Simulation summary

Formula; Symmetry; System; Method; Result
OI-hafnium dioxide; -; -; r2SCAN; "percentage lattice strain Δa/a at 1% volume dilatation 0.37; relative change in lattice constant b (%) for a volume expansion of 1% 0.35; axial strain εc (%) at a volume strain of 1% 0.27"
tetragonal Ba4Nb3O10; I4/mmm; -; r2SCAN; ΔEf -3.08 eV atom⁻¹
rhombohedral Sr2NF (strontium nitride fluoride); R-3m; -; r2SCAN; "Sr RMS displacement per axis at 298 K 0.087 Å; N RMS displacement per axis at 298 K 0.093 Å; F RMS displacement per axis at 298 K 0.134 Å"
tetragonal BaCo2V2O8 (barium cobalt vanadate); I41/acd; T = 300 K; r2SCAN+U; "lattice component of thermal conductivity (κl) 2.6 W/(m·K); lattice thermal conductivity κ_pure of isotopically pure material 2.6 W/(m·K); lattice thermal conductivity at a grain size of 100 nm 2.1 W/(m·K); phonon thermal diffusivity Dph 1.0 mm²/s; CV 2.51 MJ/(m³ K); heat-capacity-weighted anharmonic linewidth (% of frequency) 2.2"